Simulation summary

the reaction AlCl3* → AlCl2* + Cl* on Al-terminated γ-TiAl(110); harmonic transition-state theory on rev-vdW-DF2 (remark: this method missed its lab check on barriers); lg(k_fwd/s⁻¹) at 200 °C: 10.5; lg(k_fwd/s⁻¹) at 300 °C: 10.9; lg(k_fwd/s⁻¹) at 400 °C: 11.2; 300 °C reverse rate constant per site at unit coverages, log10(k/s⁻¹): 11.7; log10 of the reactive sticking coefficient at 300 °C: 0.0
reaction Rh(EtCp)(cod)* → Rh(EtCp)* + cod* on Rh(111), cod: 1,5-cyclooctadiene; harmonic transition-state theory on r²SCAN+rVV10//rev-vdW-DF2 (remark: the same calculation in rev-vdW-DF2 missed its lab check on barriers; DFT didn't follow the whole path; the slab's lower magnetic state isn't used); lg(k_fwd/s⁻¹) at 200 °C: -2.4; lg(k_fwd/s⁻¹) at 300 °C: 0.3; lg(k_fwd/s⁻¹) at 400 °C: 2.3; 300 °C reverse rate constant per site at unit coverages, log10(k/s⁻¹): -14.4; log10 of the reactive sticking coefficient at 300 °C: -0.4
the reaction Mo(HCl)(NH2)Cl* → Mo(NH2)Cl* + HCl* on Mo/N-terminated β-Mo2N(001); harmonic transition-state theory on optB88-vdW//rev-vdW-DF2 (remark: the same calculation in rev-vdW-DF2 missed its lab check on barriers; only an estimate, as no saddle converged); lg(k_fwd/s⁻¹) at 200 °C: 11.0; lg(k_fwd/s⁻¹) at 300 °C: 11.2; lg(k_fwd/s⁻¹) at 400 °C: 11.4
decomposition of adsorbed Ru(C2H5)(CO) to adsorbed Ru(C2H5) and adsorbed CO on the Ru(10-11) surface; harmonic transition-state theory on RPBE//rev-vdW-DF2; lg(k_fwd/s⁻¹) at 200 °C: 13.0; lg(k_fwd/s⁻¹) at 300 °C: 13.1; lg(k_fwd/s⁻¹) at 400 °C: 13.1; 300 °C reverse rate constant per site at unit coverages, log10(k/s⁻¹): 7.6
reaction Al(hfac)Cl* → AlCl* + hfac* on Al-terminated θ-CuAl2(001), hfac: hexafluoroacetylacetonate; harmonic transition-state theory on RPBE//rev-vdW-DF2 (remark: DFT didn't follow the whole path); lg(k_fwd/s⁻¹) at 200 °C: 3.0; lg(k_fwd/s⁻¹) at 300 °C: 4.8; lg(k_fwd/s⁻¹) at 400 °C: 6.0
*CH2NH2 → *CH2NH + *H on NbSi2(10-12) (Si-terminated); harmonic transition-state theory on RPBE//rev-vdW-DF2; lg(k_fwd/s⁻¹) at 200 °C: 0.8; lg(k_fwd/s⁻¹) at 300 °C: 2.9; lg(k_fwd/s⁻¹) at 400 °C: 4.5; 300 °C reverse rate constant per site at unit coverages, log10(k/s⁻¹): 2.0
reaction Co(tmeda)Cl2* → Co(CH3N(CH2)CH2CH2N(CH3)CH3)Cl2* + H* on Co/Si-terminated CoSi(100), tmeda: tetramethylethylenediamine; harmonic transition-state theory on RPBE//rev-vdW-DF2 (remark: the barrier may be far too high, as the path may not begin at the reactant's lowest pose); lg(k_fwd/s⁻¹) at 200 °C: 3.6; lg(k_fwd/s⁻¹) at 300 °C: 5.5; lg(k_fwd/s⁻¹) at 400 °C: 6.8; 300 °C reverse rate constant per site at unit coverages, log10(k/s⁻¹): 10.7; log10 of the reactive sticking coefficient at 300 °C: -6.1
cyclo[C(CCH)CCHCHCHCH]* → cyclo[C(C)CCHCHCHCH]* + CH* on the Mo(110) surface; harmonic transition-state theory on optB88-vdW//rev-vdW-DF2 (remark: the same calculation in rev-vdW-DF2 missed its lab check on barriers); lg(k_fwd/s⁻¹) at 200 °C: 1.8; lg(k_fwd/s⁻¹) at 300 °C: 3.8; lg(k_fwd/s⁻¹) at 400 °C: 5.2; 300 °C reverse rate constant per site at unit coverages, log10(k/s⁻¹): 2.4